At the HSE06 hybrid DFT level, In-vacancy defect near the interface between Al2O3 and In0.5Ga0.5As(110) (In0.5Ga0.5As side of interface 2, 2.6 Å in, lower In0.5Ga0.5As (110) face against Al2O3, 4 As first neighbours) (remark: one site in one model; one charge is only metastable; the defect moves or rebonds away from this site; includes a wider rearrangement of the stack; not converged with the cell's size; an unsure charge correction; this method missed its lab check) shows a transition level above valence band of In0.5Ga0.5As (+1/-1) of -0.22 eV, a transition level below conduction band of In0.5Ga0.5As (+1/-1) of 0.74 eV, a transition level above valence band of amorphous Al2O3 (+1/-1) of 3.08 eV and a transition level below conduction band of amorphous Al2O3 (+1/-1) of 2.35 eV.